r²SCAN run on rhombohedral FeNaS3 (space group R-3), (0001) biaxial strain, ε = +2% finished: E(ε) − E(0) = 6.504 meV/atom, mean in-plane normal stress in the tension-positive convention = 2.627 GPa
r²SCAN run on Ta2Co (space group I4/mcm), -2% biaxial strain in the (110) plane finished: E(ε) − E(0) = 12.59 meV/atom, mean in-plane normal stress in the tension-positive convention = -6.765 GPa
PET-OMat-S (machine-learned potential) run on rhombohedral AuBiS2 (space group R-3m), (0001) biaxial strain, ε = -0.75% finished: E(ε) − E(0) = 0.436 meV/atom, mean in-plane normal stress in the tension-positive convention = -0.317 GPa
r²SCAN run on rhombohedral Bi2NaO6Sc (space group R3), +3% (0001) biaxial strain, out-of-plane dimension fixed finished: E(ε) − E(0) = 22.04 meV/atom, mean in-plane normal stress in the tension-positive convention = 7.889 GPa
GGA-PBEsol run on trigonal In2N3Sc (space group P3m1), (0001) biaxial strain, ε = +1% finished: E(ε) − E(0) = 2.461 meV/atom, mean in-plane normal stress in the tension-positive convention = 2.651 GPa
MACE-MPA-0 (machine-learned potential) run on trigonal GaIn2Na3O6 (space group P-31m), uniaxial [0001] strain of -1% finished: E(ε) − E(0) = 0.773 meV/atom, uniaxial stress (tension positive) = -2.012 GPa
r²SCAN run on rhombohedral Al4InP4Sb (space group R3m), uniaxial [11-20] strain of -3% finished: E(ε) − E(0) = 7.762 meV/atom, uniaxial stress (tension positive) = -3.627 GPa
GGA-PBEsol run on zinc-blende beryllium monosulfide, (110) biaxial strain, ε = -1% finished: E(ε) − E(0) = 2.193 meV/atom, mean in-plane normal stress in the tension-positive convention = -2.259 GPa
PET-OMat-S (machine-learned potential) run on ScNiAs (space group F-43m), -1.5% biaxial strain in the (001) plane, other dimensions held finished: E(ε) − E(0) = 6.617 meV/atom, mean in-plane normal stress in the tension-positive convention = -4.487 GPa
r²SCAN run on fluorite calcium difluoride, uniaxial [110] strain of +0.75% finished: E(ε) − E(0) = 0.241 meV/atom, uniaxial stress (tension positive) = 0.767 GPa
HSE run on tetragonal CCo2RuSc (space group P4/mmm), (001) biaxial strain, ε = -1% (remark: doubtful) finished: E(ε) − E(0) = 2.940 meV/atom, mean in-plane normal stress in the tension-positive convention = -4.263 GPa
optB88-vdW run on β-divanadium pentoxide (space group P2_1/m), (001) biaxial strain, ε = +2.4% finished: E(ε) − E(0) = 9.383 meV/atom, mean in-plane normal stress in the tension-positive convention = 5.351 GPa
rVV10 run on orthorhombic InSbSe3 (space group Cmc2_1), uniaxial [100] strain of +1.5% finished: E(ε) − E(0) = 1.103 meV/atom, uniaxial stress (tension positive) = 0.834 GPa
GGA-PBEsol run on tetragonal AlGa2N3 (space group I-4m2), uniaxial [110] strain of -1.6% finished: E(ε) − E(0) = 1.510 meV/atom, uniaxial stress (tension positive) = -2.616 GPa
GGA-PBEsol run on rhombohedral BGaP2 (space group R3m), (0001) biaxial strain, ε = +2% finished: E(ε) − E(0) = 9.125 meV/atom, mean in-plane normal stress in the tension-positive convention = 4.559 GPa
EAM (force field) run on L12 Pt3Ag (space group Pm-3m), -1% uniaxial strain along [110] finished: E(ε) − E(0) = 0.953 meV/atom, uniaxial stress (tension positive) = -2.064 GPa